DFT results

Q: What does ωB97M-V//ωB97X-D3(BJ) give for gaseous W(CO)5(NCMe) (name: (acetonitrile)pentacarbonyltungsten) (remark: not checked against measurements)?
A: The electron affinity (vertical) is 0.06 eV, the adiabatic electron affinity (AEA) with the anion as a loose complex of fragments is 0.97 eV and the E(neutral) − E(anion) at the optimised anion geometry (weakly bound fragments) is 2.68 eV.

Q: What does CCSD(T)//ωB97X-D3(BJ) give for gaseous SiS2 (name: silicon disulfide) (remark: not checked against measurements)?
A: The electron affinity (vertical) is 0.66 eV, the adiabatic electron affinity (AEA) is 1.81 eV and the vertical detachment energy of the anion is 2.60 eV.